Calculated properties

DFT (r2SCAN) gives Sc$_6$Ag$_5$Au (Cmmm) a N_3d(E$_F$) of Sc in states/(eV·Sc atom) of 0.88, a N_4d(E$_F$) of Ag in states/(eV·Ag atom) of 0.065 and a N_5d(E$_F$) of Au in states/(eV·Au atom) of 0.083. DFT (r2SCAN) gives NpAsP (P4/nmm) a N_6d(E$_F$) of Np in states/(eV·Np atom) of 0.12, a N_5f(E$_F$) of Np in states/(eV·Np atom) of 0.77, a N_4s(E$_F$) of As in states/(eV·As atom) of 0.034, a N_4p(E$_F$) of As in states/(eV·As atom) of 0.30 and a N_3p(E$_F$) of P in states/(eV·P atom) of 0.21. DFT (r2SCAN) predicts that MgIrSb (Pnma) has a N_5d(E$_F$) of Ir in states/(eV·Ir atom) of 0.49, a N_5s(E$_F$) of Sb in states/(eV·Sb atom) of 0.052 and a N_5p(E$_F$) of Sb in states/(eV·Sb atom) of 0.39. DFT (r2SCAN) gives Ba$_6$PtAu$_2$O (P2$_1$/c) a N_5d(E$_F$) of Ba in states/(eV·Ba atom) of 0.63, a N_5d(E$_F$) of Pt in states/(eV·Pt atom) of 0.068, a N_5d(E$_F$) of Au in states/(eV·Au atom) of 0.034 and a N_2p(E$_F$) of O in states/(eV·O atom) of 0.060. DFT (r2SCAN) gives Sc$_5$TaC$_4$ (C2/m) a N_3d(E$_F$) of Sc in states/(eV·Sc atom) of 0.41, a N_5d(E$_F$) of Ta in states/(eV·Ta atom) of 0.26 and a N_2p(E$_F$) of C in states/(eV·C atom) of 0.085. DFT (r2SCAN) gives V$_{15}$Mo (Cmmm) a N_3d(E$_F$) of V in states/(eV·V atom) of 1.33 and a N_4d(E$_F$) of Mo in states/(eV·Mo atom) of 0.44. DFT (r2SCAN) predicts that YRhZn$_3$ (P2$_1$/m) has a N_4d(E$_F$) of Y in states/(eV·Y atom) of 0.75, a N_4d(E$_F$) of Rh in states/(eV·Rh atom) of 0.38 and a N_3d(E$_F$) of Zn in states/(eV·Zn atom) of 0.009. DFT (r2SCAN) predicts that ZrWRh$_6$ (P4/mmm) has a N_4d(E$_F$) of Zr in states/(eV·Zr atom) of 0.19, a N_5d(E$_F$) of W in states/(eV·W atom) of 0.33 and a N_4d(E$_F$) of Rh in states/(eV·Rh atom) of 0.55.